Task: estimate the PBEsol on HSE06 geometries result for a complex of magnesium on the hafnium site and fluorine on the oxygen site (Mg_Hf–F_O) in monoclinic hafnium oxide (charge 0, spin 1/2, on the O site with 3 Hf at a mean 2.08 Å, about C1 symmetry, nucleus: Mg with 1 F at 2.07 Å and 6 O at 2.13 to 2.40 Å, part of the defect, 2.17 Å from the atom with the most spin) (remark: this charge is never the stable one).
Answer: ²⁵Mg nuclear quadrupole coupling constant -3.98 MHz and spin density integrated over the atom's Voronoi cell -0.002 electrons